the reaction CHCCHCCCHCO* → CHCCHCCCH* + CO* on Ru(10-11)
functional: rev-vdW-DF2
remark: not checked against measurements
energy change of the surface reaction, each species adsorbed on its own: -0.37 eV

reaction MoCp2* → Mo(Cp)* + (Cp)* on Mo(321)
functional: RPBE//rev-vdW-DF2
remark: this method puts whole depositions too far uphill
energy change of the surface reaction, each species adsorbed on its own: -0.66 eV